NbSeS (space group R3m, no. 160), superlattice with 1/1 periodicity
functional: rev-vdW-DF2
elastic constant C33: 55.05 GPa
elastic constant C44: 11.22 GPa
Poisson's ratio (Hill average): 0.265

Pu<sub>2</sub>Ir<sub>3</sub>Rh<sub>3</sub>B<sub>4</sub> (plutonium iridium rhodium boride) (space group P6/mmm, no. 191), superlattice with 1/1 periodicity
functional: WC
remark: doubtful: differences from other cells or methods may come from unequal k-meshes, smearings or other settings
net magnetic moment: 0.88 μB/atom

PdPt<sub>2</sub>NiSiGe (space group P3m1, no. 156), superlattice with 3/3 periodicity
functional: DFT-PBEsol
formation energy: -0.51 eV/atom

NbNi2 (space group Immm)
functional: DFT (r2SCAN)
density of states within about 0.4 eV of the Fermi level: 0.712 states/eV per atom

Cu3Au-type ZrIr<sub>3</sub>
functional: DFT (r2SCAN)
density of states within about 0.4 eV of the Fermi level: 0.696 states/eV per atom

PdNiSi (palladium nickel silicide) (space group P4/nmm, no. 129)
functional: hybrid DFT (HSE06)
calculated band gap: 0.00 eV

Pd6CuAuIn2 (space group P-1), 2 + 2 superlattice
functional: DFT (r2SCAN)
mean distance from Au to its 12 nearest neighbours: 2.845 Å

intermetallic TaNiPt (space group C2/m, no. 12), superlattice with 2/2 periodicity
functional: DFT-PBEsol
formation energy: -0.51 eV/atom

intermetallic Ca<sub>2</sub>LiCdGa<sub>6</sub> (space group P-4m2, no. 115), superlattice with 2/2 periodicity
functional: PET-MAD-S 1.6 (machine-learned potential)
volume: 20.1 Å³/atom

intermetallic NbRuIrCu (space group Pmmm, no. 47)
functional: mBEEF
density of states within about 0.4 eV of the Fermi level: 0.737 states/eV per atom

Ti4Ga2GeC (space group P-3m1), 1 + 1 superlattice
functional: DFT (r2SCAN)
density of states within about 0.4 eV of the Fermi level: 0.614 states/eV per atom

CsBiTe<sub>2</sub> (cesium bismuth telluride) (space group R3m, no. 160)
functional: DFT (r2SCAN)
remark: doubtful
hole mass (harmonic mean over directions): 1.867 m_e

Pb<sub>2</sub>CdSnSe<sub>2</sub>S<sub>2</sub> (space group Pm, no. 6), superlattice with 3/3 periodicity
functional: DFT (r2SCAN)
formation energy: -0.59 eV/atom

BaMg2Pt (space group Cmcm)
functional: hybrid DFT (HSE06)
calculated band gap: 0.00 eV

ZrS<sub>2</sub> (zirconium sulfide) (space group Fm-3m, no. 225)
functional: DFT-PBEsol
formation energy: -1.34 eV/atom
measured: ZrS2 (trigonal, P-3m1): formation enthalpy -569 kJ/mol, or -1.97 eV/atom

AuSn<sub>4</sub>Sb (gold tin antimonide) (space group R-3m, no. 166)
functional: DFT (LDA)
density of states within about 0.4 eV of the Fermi level: 0.453 states/eV per atom

PbSnTeSe (space group Pc, no. 7), superlattice with 2/2 periodicity
functional: DFT-PBEsol
volume: 30.4 Å³/atom

WCo (space group Pmma)
functional: PET-OMat-S (machine-learned potential)
volume: 13.2 Å³/atom

RbKH2S2O6 (space group P1), 1 + 1 superlattice
functional: DFT (LDA)
remark: doubtful
hole mass (harmonic mean over directions): 5.518 m_e

intermetallic TiTaBi (space group P4/nmm, no. 129)
functional: SevenNet-0 (machine-learned potential)
elastic constant C44: 44.56 GPa
highest zone-centre vibration of the computed cell: 179.9 cm⁻¹
Poisson's ratio (Hill average): 0.348
longitudinal speed of sound in a polycrystal: 3.634 km/s
transverse speed of sound in a polycrystal: 1.755 km/s
elastic Debye temperature: 216.2 K

CuGeAsS (space group R3m, no. 160)
functional: SCAN+rVV10
remark: doubtful: it includes the strain energy of another functional's geometry
formation energy: -0.27 eV/atom

Ta3Nb3GaPt (space group R3), 1 + 1 superlattice
functional: DFT-PBEsol
volume: 16.9 Å³/atom

Sb<sub>2</sub>SSe<sub>2</sub>, 2D sheet, parallel bilayer, Se-on-Se stacking
functional: HSE06+D3
electron affinity: 4.77 eV

Zr<sub>6</sub>CN<sub>2</sub> (space group P-31m, no. 162)
functional: DFT-PBEsol
density of states within about 0.4 eV of the Fermi level: 0.835 states/eV per atom

intermetallic NdCd (space group Pm-3m, no. 221)
functional: r2SCAN+SOC
remark: doubtful: differences from other cells or methods may come from unequal k-meshes, smearings or other settings
net magnetic moment: 1.89 μB/atom

intermetallic Sc<sub>4</sub>AuAg<sub>2</sub>Cd (space group R-3m, no. 166)
functional: DFT-PBEsol
volume: 19.6 Å³/atom

ordered GaP<sub>0.5</sub>Sb<sub>0.25</sub>As<sub>0.25</sub> (space group Cm, no. 8), superlattice with 1/1 periodicity
functional: HSE06@PBE
calculated band gap: 0.77 eV

Sb<sub>2</sub>S<sub>2</sub>Te, 2D sheet, parallel bilayer, S-on-S stacking
functional: HSE12s
calculated smallest direct gap: 1.499 eV

BiInAsP (space group R3m, no. 160), superlattice with 2/2 periodicity
functional: DFT-PBEsol
density of states within about 0.4 eV of the Fermi level: 0.432 states/eV per atom

intermetallic YPt<sub>2</sub>Ga<sub>2</sub> (space group P4/nmm, no. 129)
functional: DFT-PBEsol
volume: 17.9 Å³/atom

DyH<sub>3</sub> (dysprosium hydride) (space group P6<sub>3</sub>/mmc, no. 194)
functional: WC
net magnetic moment: 1.22 μB/atom

RbCsKCu3P2 (space group R3m), 1 + 1 superlattice
functional: DFT (r2SCAN)
hole mass (harmonic mean over directions): 1.223 m_e